DFT results

compound	symmetry	system	method	total spin moment for q = +3 [μB]	total spin moment for q = +2 [μB]	total spin moment for q = +1 [μB]	total spin moment for q = -1 [μB]
alpha-Al2O3	R-3c	Ge on Al's site next to La on Al's site	HSE	2	1	0	0